First-principles data

Q: What does DFT (r2SCAN) give for Sr3Ge2As4 (C2/c)?
A: The volumetric mass density is 4.74 g/cm3, the energy relative to competing phases is 22 meV atom⁻¹ and the atomization energy per atom is 3.67 eV/atom.